{"compound": "Al4Ga2N5P", "space_group": "#156", "method": "optB88-vdW", "electronic density of states near the Fermi level (within about 0.4 eV) [states/eV per atom]": 0.055}
{"compound": "AlBaMgSn2", "space_group": "#119", "method": "r2SCAN meta-GGA", "mean atomic volume [A^3/atom]": 28.5}
{"compound": "Mg2ScY3", "space_group": "#123", "system": "-1.5% [100] uniaxial strain", "method": "PET-OMAD-S (machine-learned potential)", "remark": "without LO-TO splitting", "maximum zone-center phonon frequency (no LO-TO splitting) [cm^-1]": 219}
{"compound": "PbNb2O6", "space_group": "C2/m", "system": "-1.5% biaxial strain in the (001) plane", "method": "r2SCAN+rVV10", "strain-induced change in total energy [meV/atom]": 3.967, "average in-plane normal stress (+ tensile, − compressive) [GPa]": -2.875}
{"compound": "O4Sn2Ti", "space_group": "#164", "method": "BEEF-vdW", "mean atomic volume [A^3/atom]": 17.8}
{"compound": "LaZnPO", "space_group": "R-3m", "system": "-3% uniaxial strain along [11-20]", "method": "MACE-MPA-0 (machine-learned potential)", "mean atomic volume [A^3/atom]": 18.4}
{"compound": "AlMoNi2", "space_group": "#123", "method": "MACE-MPA-0 (machine-learned potential)", "B0 [GPa]": 208}
{"compound": "Al3GaS4Se2", "space_group": "#8", "method": "DFT (PBEsol)", "Debye temperature from elastic wave velocities [K]": 290.2}
{"compound": "MgMoN2", "space_group": "#194", "method": "PET-OMAD-S (machine-learned potential)", "remark": "without LO-TO splitting", "maximum zone-center phonon frequency (no LO-TO splitting) [cm^-1]": 792}
{"compound": "Sr2CuZn", "space_group": "R3m", "method": "DFT (PBEsol)", "mean atomic volume [A^3/atom]": 31.4}
{"compound": "CMgN2", "space_group": "#166", "method": "PET-MAD-S 1.6 (machine-learned potential)", "mean atomic volume [A^3/atom]": 10.9}
{"compound": "CuHgLiS4Si", "space_group": "#82", "method": "HSE06 hybrid DFT", "heat of formation [eV atom⁻¹]": -0.75}